{"compound": "CoNiAl2", "space_group": "Pmc21, #26", "method": "r2SCAN", "density of states within about 0.2 eV of the Fermi level [states/eV per atom]": 0.637}
{"compound": "V2Pd5Pt", "space_group": "I4/mmm, #139", "method": "HSE06", "remark": "not the ground state", "bulk modulus [GPa]": 169}
{"compound": "ReFeCo", "space_group": "P3m1, #156", "method": "PET-OMat-S (machine-learned potential)", "bulk modulus [GPa]": 180}
{"compound": "LaYC4", "space_group": "Cmmm, #65", "method": "PBEsol+SOC", "density of states within about 0.2 eV of the Fermi level [states/eV per atom]": 0.296}